Simulation summary

vanadium dioxide(R), (1 0 0) face, slab thickness = 4.5 Å | LDA | E_vac − EF: 5.87 eV [observed: VO2 (P21/c): work function = 4.81 eV]
Pt2PdGe4 in R-3m, (11-20) surface, 7.9 Å film | MS-PBEl | E_vac − EF: 4.63 eV